Compound & Symmetry & System & Theory & Remark & Result \\
\hline
tetragonal Li2InSb & P4/mmm & +2.4% biaxial strain in the (001) plane & DFT-LDA & doubtful & mean magnitude of the group velocity on the Fermi surface 9.104 10⁵ m/s \\
rhombohedral ordered In0.4Ga0.6N & R3m & -3.6% biaxial strain in the (0001) plane, other dimensions held & GGA-PBEsol & - & energy difference ΔE with respect to the unstrained lattice 43.45 meV atom⁻¹; mean in-plane stress σ∥ (positive = tensile) -15.84 GPa \\
ZrHfGe2 & Pmmn & on the lattice of ZrTiGe2 & PW91 & - & calculated band-gap energy 0.0 eV \\
rhombohedral PbSiSe3 & R3m & +1.6% biaxial strain in the (0001) plane, other dimensions held & DFT-LDA & - & density of states within about 0.2 eV of the Fermi energy 0.268 states/eV per atom \\